PBE gives a neutral vanadium antisite on the Mo site in vanadium molybdenum cobalt silicide VMoCo2Si2 (P-4m2) (24-site supercell) a mean radial displacement of the defect's first coordination shell (positive outward) of -0.014 Å and a largest host-atom relaxation distance of 0.023 Å.

r2SCAN predicts that V_{O} (q = 0) (site 8 of 10) in ordered Ta1.5Nb0.5O5 (Pm) (28-site supercell) has a mean radial displacement of the defect's first coordination shell (positive outward) of 0.761 Å and a largest host-atom relaxation distance of 1.154 Å.

PBEsol gives a neutral C vacancy (next to 4 C) in SiC3 (R3m) (under -0.75% of biaxial strain in the (0001) plane ({111} on the underlying cubic axes), 28-atom cell) a mean radial displacement of the defect's first coordination shell (positive outward) of 0.227 Å and a largest host-atom relaxation distance of 0.347 Å.

rVV10 gives V_{Pd} (q = 0) (site 1 of 2) in PdSeS (P2_1/c) (24-site supercell) a mean radial displacement of the defect's first coordination shell (positive outward) of 0.042 Å and a largest host-atom relaxation distance of 0.270 Å.

PBEsol predicts that V_{Au} (q = 0) in gold copper oxide AuCuO (Cmme) (24-site supercell) has a mean radial displacement of the defect's first coordination shell (positive outward) of -0.250 Å and a largest host-atom relaxation distance of 0.252 Å.

PBEsol gives V_{Ga} (q = 0) in ordered Ga0.25Al0.75N (C222) (biaxial ε∥ = -2.4% in (110) ({100} in cubic indices), 32 atoms/cell) a mean radial displacement of the defect's first coordination shell (positive outward) of 0.130 Å and a largest host-atom relaxation distance of 0.131 Å.

PBEsol gives Sb_{Ga} (q = 0) in GaBAsSb (R3m) (28-site supercell) a mean radial displacement of the defect's first coordination shell (positive outward) of 0.230 Å and a largest host-atom relaxation distance of 0.374 Å.

PBEsol predicts that Si_{Co} (q = 0) in ε-CoSi (32-site supercell) has a mean radial displacement of the defect's first coordination shell (positive outward) of 0.023 Å and a largest host-atom relaxation distance of 0.142 Å.

PBEsol gives Mg_{Ni} (q = 0) (site 2 of 2) in magnesium nickel oxide MgNi4O5 (R-3m) (40-site supercell) a mean radial displacement of the defect's first coordination shell (positive outward) of 0.010 Å and a largest host-atom relaxation distance of 0.022 Å.

r2SCAN predicts that Ta_{Nb} (q = 0) in TaNb2CN2 (Immm) (30-site supercell) (remark: doubtful: the cells may differ in a second way, such as a distortion that only some of them made, so their differences needn't come from the stated change) has a mean radial displacement of the defect's first coordination shell (positive outward) of -0.035 Å and a largest host-atom relaxation distance of 0.169 Å.

r²SCAN+D3(BJ) gives V_{Hf} (q = 0) in hafnium zirconium selenide Hf2ZrSe6 (C2/m) (27-site supercell) (remark: doubtful: the cell, or its vacuum, may be too small for this result) a mean radial displacement of the defect's first coordination shell (positive outward) of -0.003 Å and a largest host-atom relaxation distance of 0.709 Å.

PBE gives V_{I} (q = 0) in lanthanum iridium iodide La2Ir2I (P6_3/mmc) (30-site supercell) a mean radial displacement of the defect's first coordination shell (positive outward) of -0.022 Å and a largest host-atom relaxation distance of 0.036 Å.

PBE gives a neutral In vacancy in InAl3N4 (P3m1) (32-atom cell) a mean radial displacement of the defect's first coordination shell (positive outward) of 0.076 Å and a largest host-atom relaxation distance of 0.203 Å.

PBEsol predicts that Al_{Cu} (q = 0) (13-fold site) in Ag-Cu-Al compound Ag2Cu2Al (I4mm) (25-site supercell) has a mean radial displacement of the defect's first coordination shell (positive outward) of 0.012 Å and a largest host-atom relaxation distance of 0.073 Å.

PBEsol predicts that a neutral Zr-on-Ti antisite (site 1 of 2) in HfZrTi2O8 (Pm) (24-atom cell) has a mean radial displacement of the defect's first coordination shell (positive outward) of 0.105 Å and a largest host-atom relaxation distance of 0.391 Å.

PBE gives V_{Ag} (q = 0) (next to 8 Ag and 4 In) in Ag-In-Sn compound Ag6InSn (P4/mmm) (32-site supercell) a mean radial displacement of the defect's first coordination shell (positive outward) of -0.040 Å and a largest host-atom relaxation distance of 0.077 Å.

PBEsol gives a neutral Ge vacancy (site 5 of 7) in Ge7C (P3m1) (32-atom cell) a mean radial displacement of the defect's first coordination shell (positive outward) of -0.471 Å and a largest host-atom relaxation distance of 0.553 Å.

PBEsol predicts that a neutral Fe vacancy (site 1 of 2) in L12 Fe3Pt (Pm-3m) (32-atom cell) has a mean radial displacement of the defect's first coordination shell (positive outward) of -0.051 Å and a largest host-atom relaxation distance of 0.134 Å.

PBE+D3(BJ) predicts that V_{Se} (q = 0) in ordered AlSe0.25S0.75 (P3m1) (32-site supercell) has a mean radial displacement of the defect's first coordination shell (positive outward) of -0.259 Å and a largest host-atom relaxation distance of 0.276 Å.

rev-vdW-DF2 gives V_{Te} (q = 0) (site 3 of 7) in GeBiSb3Te7 (P3m1) (36-site supercell) a mean radial displacement of the defect's first coordination shell (positive outward) of -0.172 Å and a largest host-atom relaxation distance of 0.179 Å.

r2SCAN predicts that a neutral Ta vacancy (12-fold site) in Ta3V3B4 (P2/m) (30-atom cell) has a mean radial displacement of the defect's first coordination shell (positive outward) of -0.018 Å and a largest host-atom relaxation distance of 0.087 Å.

PBE gives a neutral Al-on-As antisite in zinc-blende AlAs (F-43m) (32-atom cell) a mean radial displacement of the defect's first coordination shell (positive outward) of 0.094 Å and a largest host-atom relaxation distance of 0.094 Å.

r²SCAN+D3(BJ) predicts that V_{Se} (q = 0) (next to 6 Sb) in BiSb3Se3Te3 (Cm) (30-site supercell) has a mean radial displacement of the defect's first coordination shell (positive outward) of -0.131 Å and a largest host-atom relaxation distance of 0.404 Å.

LDA predicts that Ga_{Mg} (q = 0) in normal spinel MgGa2O4 (28-site supercell) has a mean radial displacement of the defect's first coordination shell (positive outward) of -0.036 Å and a largest host-atom relaxation distance of 0.036 Å.